Simulation summary

ZrO2:Ge (Pca2₁, Ge on 6.25% of cation sites), (111) film at +1% biaxial strain, one quasi-random Zr30Ge2O64 cell, uniform polarization reversal with the polar and spacer layers swapping roles
functional: LDA
remark: the same calculation in r2SCAN+rVV10 missed its lab check; real films switch at far lower fields
intrinsic Ec from the steepest slope of the path (forward): 5.8 MV/cm
backward-switching intrinsic Ec, from the steepest gradient of the energy–polarization path: 5.8 MV/cm

w-Al0.75Sc0.25N:B with B at 8.33% of cation sites, (0001) film at +3% biaxial strain, one quasi-random Al32Sc12B4N48 cell, uniform polarization reversal through the layered hexagonal structure
functional: r2SCAN+rVV10
remark: this method missed its lab check; real films switch at far lower fields
intrinsic Ec from the steepest slope of the path (forward): 19.2 MV/cm
backward-switching intrinsic Ec, from the steepest gradient of the energy–polarization path: 18.6 MV/cm

HfO2:Ce (Pca2₁, Ce on 6.25% of cation sites), (111) film at -2% biaxial strain, one quasi-random Hf30Ce2O64 cell, uniform polarization reversal through the tetragonal structure
functional: r²SCAN
remark: the same calculation in r2SCAN+rVV10 missed its lab check; the tetragonal structure is distorted; real films switch at far lower fields
intrinsic Ec from the steepest slope of the path (forward): 24.9 MV/cm
backward-switching intrinsic Ec, from the steepest gradient of the energy–polarization path: 14.2 MV/cm

B-doped polar orthorhombic HfO2 (Pca2₁) with B on 12.5% of cation sites and charge-compensating vacancies on 3.12% of O sites, stress-free, one quasi-random Hf28B4O62 cell, uniform polarization reversal with oxygen crossing the cation planes, through Pbcm
functional: r2SCAN+rVV10
remark: this method missed its lab check; real films switch at far lower fields
intrinsic Ec from the steepest slope of the path (forward): 38.9 MV/cm
backward-switching intrinsic Ec, from the steepest gradient of the energy–polarization path: 44.9 MV/cm

HfO2:Si (Pca2₁, Si on 6.25% of cation sites), (001) film at +1% biaxial strain, one quasi-random Hf30Si2O64 cell, uniform polarization reversal with oxygen crossing the cation planes, through Pbcm
functional: PBEsol
remark: the same calculation in r2SCAN+rVV10 missed its lab check; the polar phase is strongly distorted; real films switch at far lower fields
intrinsic Ec from the steepest slope of the path (forward): 21.7 MV/cm
backward-switching intrinsic Ec, from the steepest gradient of the energy–polarization path: 22.5 MV/cm

Hf0.5Zr0.5O2 in the polar orthorhombic Pca2_1 structure with Y replacing 3.12% and Sc replacing 3.12% of the cations, charge-balanced by vacancies on 1.56% of the O sites, stress-free, one quasi-random Hf15Zr15YScO63 cell, uniform polarization reversal through the tetragonal structure
functional: r2SCAN+rVV10
remark: this method missed its lab check; real films switch at far lower fields
intrinsic Ec from the steepest slope of the path (forward): 11.5 MV/cm
backward-switching intrinsic Ec, from the steepest gradient of the energy–polarization path: 10.5 MV/cm

La-doped polar orthorhombic Hf0.5Zr0.5O2 (Pca2₁) with La on 6.25% of cation sites and charge-compensating vacancies on 1.56% of O sites, (001) film at +1% biaxial strain, one quasi-random Hf15Zr15La2O63 cell, uniform polarization reversal with oxygen crossing the cation planes, through Pbcm
functional: PBEsol
remark: the same calculation in r2SCAN+rVV10 missed its lab check; real films switch at far lower fields
intrinsic Ec from the steepest slope of the path (forward): 16.4 MV/cm
backward-switching intrinsic Ec, from the steepest gradient of the energy–polarization path: 16.1 MV/cm

polar orthorhombic (Pca21) ZrO2 with Sc on 12.5% of the cation sites and Ta on 12.5% of the cation sites, stress-free, one quasi-random Zr24Sc4Ta4O64 cell, uniform polarization reversal with the polar and spacer layers swapping roles
functional: r²SCAN
remark: the same calculation in r2SCAN+rVV10 missed its lab check; another path to the same state is lower; real films switch at far lower fields
intrinsic Ec from the steepest slope of the path (forward): 11.6 MV/cm
backward-switching intrinsic Ec, from the steepest gradient of the energy–polarization path: 10.1 MV/cm